amorphous InGaZnO4, hydroxyl's O at interstitial H (charge -1; with two electrons trapped on metals) by r²SCAN ΔSCF (remark: a learned potential made the glass; without the cell's charged background, about 0.2 eV higher per unit of positive charge; some sites may ionize in a larger cell; some sites aren't minima in HSE06; most sites include a lasting rearrangement of the glass; most sites are probably less stable than at charge +1) => core-level O 1s binding-energy shift (relative to its element's mean in the defect-free film, mean over the 3 sites where it's bonded to 1 Ga and 2 Zn) 1.29 eV, core-level O 1s binding-energy shift (relative to its element's mean in the defect-free film, mean over the 5 sites where it's bonded to 2 In and 1 Zn) 0.84 eV, core-level O 1s binding-energy shift (relative to its element's mean in the defect-free film, mean over the 11 sites where it's bonded to 1 In and 1 Ga) 1.21 eV, core-level O 1s binding-energy shift (relative to its element's mean in the defect-free film, mean over the 5 sites where it's bonded to 1 In, 1 Ga and 1 Zn) 1.15 eV, core-level O 1s binding-energy shift (relative to its element's mean in the defect-free film, mean over the 3 sites where it's bonded to 1 In and 1 Zn) 0.56 eV, core-level O 1s binding-energy shift (relative to its element's mean in the defect-free film, mean over the 14 sites where it's bonded to 1 In and 2 Zn) 1.15 eV
amorphous SiO2 with 4.1 OH per nm², O atom (in a molecule with no bond to the surface; bonded to C; accepting 2 H bonds from O) of intact adsorbed benzaldehyde, coverage 0.69 per nm² by HSE06 ΔSCF on r²SCAN+rVV10 geometries (remark: not checked against measurements; one small patch, and a learned potential made the glass; the surface is metastable, as it has a lower form; at best metastable, as a reacted form is lower) => core-level O 1s binding-energy shift (relative to O bonded to C in gaseous benzaldehyde) 0.59 eV
amorphous In-Ga-Zn oxide (In:Ga:Zn = 2:1:3), O atom (of a hydroxyl; neighbours Zn at 2.01 Å (which has 4 O), Zn at 2.02 Å (4 O), Zn at 2.04 Å (4 O); H at 0.979 Å; 0.98 Å from the defect) at interstitial H (charge +1; as a hydroxyl; nearest metals Zn at 2.5 Å, Zn at 2.5 Å, In at 2.7 Å, Zn at 2.7 Å and In at 3.0 Å) by r²SCAN ΔSCF (remark: a learned potential made the glass; without the cell's charged background, about 0.2 eV higher per unit of positive charge) => core-level O 1s binding-energy shift (relative to its element's mean in the defect-free film) 2.23 eV
stack of HfO2 (monoclinic, (010) orientation) between TiN(001) electrodes with its oxygen content raised by 7.5 atoms/nm², O atom (bonded to 4 Hf at 2.06 to 2.81 Å; 4.6 Å into the monoclinic HfO2(010) from the electrode's outer plane) in a stack by r²SCAN ΔSCF (remark: atoms' shifts narrowly missed their lab check; one small model of the interface; the shift's zero is unsure by a few tenths of an eV) => core-level O 1s binding-energy shift (relative to the mean line 3 to 5.5 Å from the metal in the monoclinic HfO2(010)) -0.03 eV
amorphous In-Ga mixed oxide with a molar In-to-Ga ratio of 1:2, O atom (of a hydroxyl; neighbours In at 2.10 Å (which has 5 O), In at 2.15 Å (6 O); H at 0.979 Å; 0.98 Å from the defect) at interstitial H (charge -1; as a hydroxyl; nearest metals Ga at 2.5 Å, In at 2.6 Å, Ga at 2.7 Å, In at 2.7 Å and In at 3.5 Å) by r²SCAN ΔSCF (remark: a learned potential made the glass; metals trap two of the electrons, and in HSE06 such forms are almost never as stable as charge +1; includes a lasting rearrangement of the glass; without the cell's charged background, about 0.2 eV higher per unit of positive charge) => core-level O 1s binding-energy shift (relative to its element's mean in the defect-free film) 0.39 eV
SiO2 on fully relaxed (001) Si0.5Ge0.5, O atom (bonded to 2 Si at 1.62 to 1.68 Å with an angle of 117°; 3.1 Å from the defect's centre; 0.4 Å into the amorphous SiO2 from the interface) at a Ge dangling bond (backed by two Si and one Ge) (charge 0; spin moment 1 μB; 1.4 Å into the Si0.5Ge0.5 from the interface) in a stack by PBEsol ΔSCF on HSE06 geometries (remark: atoms' shifts narrowly missed their lab check; one small model of the interface; the alloy is an ordered stand-in; the mean of any spin-split line) => core-level O 1s binding-energy shift (relative to the mean line inside the amorphous SiO2 without the defect) -1.36 eV
SiO2/Si(001), O atom (bonded to 2 Si at 1.61 to 1.63 Å with an angle of 137°; 0.3 Å into the Si from the interface) in a stack by r²SCAN ΔSCF on HSE06 geometries (remark: atoms' shifts narrowly missed their lab check; one small model of the interface; includes this model's interface dipole) => core-level O 1s binding-energy shift (relative to the mean line inside the amorphous SiO2) -1.00 eV
SiO2 on InGaZnO4 (both amorphous), O atom (bonded to 1 H at 1.01 Å, 1 Ga at 1.97 Å and 2 In at 2.17 to 2.42 Å; bonded to the added H; 4.1 Å into the amorphous InGaZnO4 from the interface) at Sn on Ga's site with added H (charge +2; 3.1 Å into the amorphous InGaZnO4 from the interface) in a stack by HSE06 ΔSCF (remark: atoms' shifts narrowly missed their lab check; one small model of the interface) => core-level O 1s binding-energy shift (relative to the mean line inside the amorphous InGaZnO4 without the defect) 2.30 eV